Simulation summary

* Mo2NbW [Pm, #6], +1.5% (001) biaxial strain: PBE longest distance from Nb to its first shell of neighbours 2.835 Å, strain normal to the (001) plane -1.373 %
* Al6NbTi [Cmmm, #65], -0.5% uniaxial strain parallel to [100]: PBE longest distance from Nb to its first shell of neighbours 2.894 Å, mean transverse strain 0.057 %
* Nb4AsP3 [C2], +2% biaxial strain in the (010) plane: PBEsol longest distance from Nb to its first shell of neighbours 2.590 Å, strain normal to the (010) plane -1.747 %
* Al2NbRu3 [Cmmm, #65], +2.4% uniaxial strain parallel to [001]: PBEsol longest distance from Nb to its first shell of neighbours 2.651 Å, mean transverse strain -0.676 %
* Hf2NbSc [Pmm2, #25], -2% (001) biaxial strain: PBEsol longest distance from Nb to its first shell of neighbours 3.177 Å, strain normal to the (001) plane 2.000 %
* ordered Ta0.5Nb0.5O2 [Cmmm, #65], pressure: 8 GPa: PBE longest distance from Nb to its first shell of neighbours 2.070 Å, change in volume -3.033 %
* NbW2Mo [Pmmm], -0.5% biaxial strain in the (001) plane: PBE longest distance from Nb to its first shell of neighbours 2.787 Å, strain normal to the (001) plane 0.476 %
* B4Nb3 [Immm, #71], -2% (001) biaxial strain: PBE longest distance from Nb to its first shell of neighbours 2.624 Å, strain normal to the (001) plane 1.187 %